First-principles data

HSE predicts that interstitial O near the a-HfO2/a-SiO2 interface (interface 2, 1.0 Å into a-HfO2, bonds to 2 Hf + 1 O (q = +2) and to 2 Hf + 1 Si (q = -2)) (remark: one site in one model; a metastable level; the defect moves or rebonds away from this site; this method missed its lab check) has a transition level above valence band of amorphous HfO2 (0/-1) of 2.62 eV, a transition level below conduction band of amorphous HfO2 (0/-1) of 2.93 eV, a transition level above valence band of amorphous SiO2 (0/-1) of 3.11 eV and a transition level below conduction band of amorphous SiO2 (0/-1) of 4.37 eV.